First-principles data

We ran HSE06 hybrid DFT on neutral interstitial Ga in trigonal Ga₄NP₂As (P3m1, no. 156) (32-atom cell) and found that its D(E) averaged from about 0.4 eV below to about 0.4 eV above EF is 0.081 states/eV per atom.